Computed values

One impact of a neutral 75 eV Ar atom on HfO2(-111) (monoclinic, fluorinated, 18.3 F/nm²) (incident at 0° to the surface normal, trajectory 1.14 Å from F (height 1.0 Å above the top) and 1.30 Å from Hf (depth 0.5 Å below the top), 0 K slab) was studied in r²SCAN molecular dynamics (remark: not checked against measurements; one trajectory, not a mean), where its kinetic energy of the HfF4 ejected from the front equals 2.62 eV, its exit angle of the HfF4 ejected from the front (from the normal) equals 37 degrees and its rotational and vibrational kinetic energy of the HfF4 ejected from the front (as it comes clear) equals 1.16 eV.